Computed values

Task: estimate the PBE+D3(BJ) result for W2Se3Te (space group Imm2, #44) (remark: doubtful).
Answer: hole mass (harmonic mean over directions) 0.925 m_e